According to DFT-r2SCAN, CsNaS (P63/mmc) (remark: doubtful) has a hole conductivity effective mass (directional harmonic mean) of 0.906 m0.

According to DFT-PBEsol, Ca4N2ClI (R-3m) has an elastic modulus C13 of 27.15 GPa, an elastic modulus C33 of 104.2 GPa, an elastic modulus C44 of 31.95 GPa, a Poisson's ratio (Voigt–Reuss–Hill average) of 0.232, a polycrystalline longitudinal sound velocity of 5.580 km s⁻¹ and an aggregate shear-wave velocity VS of 3.296 km s⁻¹.